First-principles data

Na<sub>4</sub>AgCl<sub>5</sub> (R-3m)
functional: PBEsol
elastic modulus C<sub>13</sub>: 22.99 GPa
elastic modulus C<sub>33</sub>: 43.59 GPa
elastic modulus C<sub>44</sub>: 15.43 GPa
Hill-averaged Poisson ratio: 0.307
isotropic aggregate V<sub>P</sub>: 4.070 km s⁻¹
v<sub>t</sub> (polycrystal): 2.147 km s⁻¹

TlCdF<sub>2</sub>Cl (P4mm)
functional: rVV10
elastic modulus C<sub>13</sub>: 33.71 GPa
elastic modulus C<sub>33</sub>: 38.08 GPa
elastic modulus C<sub>44</sub>: 5.87 GPa
Hill-averaged Poisson ratio: 0.375

EuZn11 (I41/amd)
functional: PBEsol
elastic modulus C<sub>13</sub>: 46.66 GPa
elastic modulus C<sub>33</sub>: 174.6 GPa
elastic modulus C<sub>44</sub>: 59.92 GPa
largest single-site spin moment (m<sub>max</sub>): 6.763 μB
Hill-averaged Poisson ratio: 0.227

Hf2ZrNi (P4/mmm)
functional: PBEsol
elastic modulus C<sub>13</sub>: 100.0 GPa
elastic modulus C<sub>33</sub>: 163.7 GPa
elastic modulus C<sub>44</sub>: 67.30 GPa
Hill-averaged Poisson ratio: 0.312
isotropic aggregate V<sub>P</sub>: 4.199 km s⁻¹
v<sub>t</sub> (polycrystal): 2.196 km s⁻¹